| Compound | Case | Functional | Ce partial atomic charge (IAO) [e] | Mean partial charge per fluorine ligand in the intrinsic atomic orbital basis [e] | Mean q_IAO per H₂O ligand [e] | IAO partial charge of the OH ligand [e] | Charge of the most positive hydrogen atom in the intrinsic atomic orbital basis [e] |
|---|---|---|---|---|---|---|---|
| aqueous [CeF2(OH)(H2O)5]⁺ | dodecahedral, singlet | ωB97M-V/SMD//B3LYP-D4 with no outer waters | 1.38 | -0.47 | 0.17 | -0.29 | 0.431 |